Computed values

Q: What does r2SCAN+rVV10 give for the reaction O-SiMe2(NMe2)* + iPrOH → O-SiMe2(OiPr)* + HNMe2 (co-reactant's ligand exchange; following O-H* + SiMe2(NMe2)2 → O-SiMe2(NMe2)* + HNMe2; the grafted Si is bonded to one O of the surface) on low-cristobalite SiO2(101) with 4.9 single silanol groups per square nanometre (in-plane supercell area 1.63 nm²)?
A: The zero-point correction to Ea from the adsorbed state is -0.01 eV, the ZPE contribution to the saddle-point energy relative to the separated reactants is 0.01 eV, the ZPE(adsorbed state before reaction) − ZPE(separated reactants) is 0.02 eV and the ZPE contribution to the overall reaction energy, with reactants and products both at infinite separation is 0.02 eV.